First-principles data

Q: What does r2SCAN+rVV10 give for antipolar orthorhombic (Pbca) HfO2 with Mn on 3.12% of the cation sites and compensating vacancies on 1.56% of the O sites (stress-free, one quasi-random Hf31MnO63 cell)?
A: The average Bader charge per Mn atom is 1.50 e, the average Bader charge per Hf atom is 2.73 e and the average Bader charge per O atom is -1.37 e.